crystal  space group  case  method  remark  result
Ge  Fd-3m  cleavage through a sheet of interstitial H in the (111) plane, 3.58 H per nm² or 1 per 2 primitive cells of the plane, neutral cell, cut between atomic planes 2.46 Å apart  PBEsol on rescaled r2SCAN geometries  not checked against measurements; may be of another magnetic state  change in the work of rigid separation from the pure host value, per hydrogen atom -1.97 eV; maximum traction under rigid separation (estimated at the r2SCAN peak-traction opening) 9.74 GPa; peak traction change Δσ<sub>max</sub>/σ<sub>max</sub>,0 relative to the pure crystal (estimated at the r²SCAN peak opening) -43.0 %
hexagonal Ru  No. 194  cleavage fracture along a (0001) sheet of H_i defects, 1 H per 4 primitive in-plane unit cells (planar density 3.95 × 10¹⁴ cm⁻²), electrically neutral cell, fracture plane between layers initially 2.13 Å apart  r2SCAN  not checked against measurements  change in the work of rigid separation from the pure host value, per hydrogen atom -1.06 eV; σ<sub>max</sub> of the rigid traction–separation curve 36.4 GPa; relative change in cohesive strength (peak traction) vs. the pure crystal -8.1 %
cubic Pt  No. 225  cleavage fracture along a (111) sheet of H_i defects, 1 H per 4 primitive in-plane unit cells (planar density 3.72 × 10¹⁴ cm⁻²), electrically neutral cell, fracture plane between layers initially 2.27 Å apart  r2SCAN  not checked against measurements; a lower, probably false magnetic state was set aside  change in the work of rigid separation from the pure host value, per hydrogen atom -1.02 eV; σ<sub>max</sub> of the rigid traction–separation curve 22.5 GPa; relative change in cohesive strength (peak traction) vs. the pure crystal -17.4 %
Al  Fm-3m  cleavage through a sheet of interstitial H in the (111) plane, 3.63 H per nm² or 1 per 4 primitive cells of the plane, neutral cell, cut between atomic planes 2.30 Å apart  r2SCAN  not checked against measurements  change in the work of rigid separation from the pure host value, per hydrogen atom -0.55 eV; σ<sub>max</sub> of the rigid traction–separation curve 11.2 GPa; relative change in cohesive strength (peak traction) vs. the pure crystal -17.6 %
hexagonal Co  No. 194  cleavage fracture along a (0001) sheet of H_i defects, 1 H per 2 primitive in-plane unit cells (planar density 9.56 × 10¹⁴ cm⁻²), electrically neutral cell, fracture plane between layers initially 1.98 Å apart  r2SCAN on rescaled PBEsol geometries  not checked against measurements  change in the work of rigid separation from the pure host value, per hydrogen atom -0.63 eV; σ<sub>max</sub> of the rigid traction–separation curve (estimated at the PBEsol peak position) 29.7 GPa; relative change in cohesive strength vs. the pure crystal (estimated at the separation where the PBEsol traction peaks) -14.5 %
cubic Si  No. 227  cleavage fracture along a (111) sheet of H_i defects, 1 H per 4 primitive in-plane unit cells (planar density 1.95 × 10¹⁴ cm⁻²), electrically neutral cell, fracture plane between layers initially 2.36 Å apart  r2SCAN+rVV10 on r2SCAN geometries  not checked against measurements; may be of another magnetic state  change in the work of rigid separation from the pure host value, per hydrogen atom -2.24 eV; maximum traction under rigid separation (estimated at the r2SCAN peak-traction opening) 18.0 GPa; peak traction change Δσ<sub>max</sub>/σ<sub>max</sub>,0 relative to the pure crystal (estimated at the r²SCAN peak opening) -20.7 %